Computed values

When SrNi2Ge in R-3m is calculated with r2SCAN meta-GGA, the lattice constant a is 4.096 Å, the lattice constant c is 15.72 Å, the density is 6.057 g/cm³, the mean distance to the nearest neighbour is 2.530 Å and the shortest distance between two atoms is 2.388 Å.

When MgCdS2 in Cm is calculated with SOGGA, the volume is 23.4 Å³/atom.

When the (10-10) surface of Sc3Ir2In3 in P-62m (12.8 Å film) is calculated with GGA-PBEsol, the calculated band gap is 0.00 eV.

When Ta8VCrC8 in P4/m is calculated with PBEsol+DMFT, the largest lasting moment of a d shell in the paramagnet is 1.454 μB, the largest instantaneous moment of a d shell is 2.397 μB and the mass enhancement of the quasiparticles is 1.771.

When a neutral Ni vacancy in YPt3Ni2 in P6/mmm (36-atom cell) is calculated with N12, the density of states within about 0.4 eV of the Fermi level is 0.907 states/eV per atom.

When CoTaNbSe6 in Cm is calculated with r²SCAN+rVV10, the density of states within about 0.4 eV of the Fermi level is 0.478 states/eV per atom.

When ScPd2Zn3 in P6/mmm is calculated with r²SCAN+SOC, the energy of formation is -0.59 eV/atom.

We ran r²SCAN+rVV10 on a neutral Pb-on-Cr antisite in K2PbCr2O8 in R-3m (26-atom cell) and found that its net spin moment of the cell is 2 μB and its largest spin moment on one atom is 0.453 μB.

We ran DFT-LDA on Ca3MgCuSe5 in Imm2 (remark: doubtful: it includes the strain energy of another functional's geometry) and found that its energy of mixing from Mg4CuSe5 and Ca4CuSe5 in the Immm structure is 27.06 meV/atom.

We ran GAM on the (001) surface of Ba2P in Fd-3m (16.4 Å film) and found that its work function is 2.46 eV.

We ran GGA-PBEsol on TaCoNi2 in I-4m2 and found that its volume is 11.8 Å³/atom.

We ran MS-B86bl on La5GaAl2 in I4/mcm and found that its density of states within about 0.4 eV of the Fermi level is 1.041 states/eV per atom.